Calculated properties

Compound  Symmetry  Method  E_form [eV per atom]
Cu-Ga compound Cu7Ga  Fm-3m  PET-OMat-S (machine-learned potential)  -0.05
VTi2SiC4  P3m1  r2SCAN  -0.22
barium gallium oxide (Ba3GaO)  Pm-3m  HSE06  -1.17
In2B4As3N3  P3m1  PET-OMAD-S (machine-learned potential)  -0.15